Calculated properties

LaCu5 (space group F-43m) was studied in DFT-PBEsol, where its phonon-limited resistivity at 300 K equals 24.7 μΩ cm. Within DFT (r2SCAN), Mg2BaSb2 (space group I4/mmm, #139) is found to have an elastic constant C33 of 62.44 GPa, an elastic constant C44 of 8.79 GPa, a Poisson's ratio (Hill average) of 0.300, a longitudinal speed of sound in a polycrystal of 3.582 km/s, a transverse speed of sound in a polycrystal of 1.914 km/s and an elastic Debye temperature of 202.7 K.